First-principles data

| Compound | Space group | Case | Method | Remark | Result |
|---|---|---|---|---|---|
| Ag₄FrBr₅ | Immm | - | PBEsol | - | electron band mass 0.22 m_0 |
| Ni2CuGa | P4/mmm | +4.5% shear strain between [110] and [001] | r2SCAN | - | mean nearest-neighbour distance 2.449 Å; minimum first-shell distance around Ga 2.449 Å; longest Ga bond length in the first coordination shell 2.594 Å |
| Br₄I₃Cl | Imm2 | - | LDA | - | atomic volume 30.9 Å3/atom |
| ilmenite-type SnTiO3 | R-3 | - | r2SCAN | doubtful | mean nearest-neighbour distance 1.977 Å |